Computed values

## zinc-blende GaAs in F-43m, vacancy of As, charge +2, spin 1/2, about C3v symmetry, nucleus: As with 4 Ga at 2.45 to 2.46 Å, 6.02 Å from the atom with the most spin, mean of 3 alike
DD-PBE0 on HSE06 geometries results
remark: this charge is never the stable one; rough, as it's sensitive to the k-mesh
⁷⁵As nuclear quadrupole coupling constant: 14.0 MHz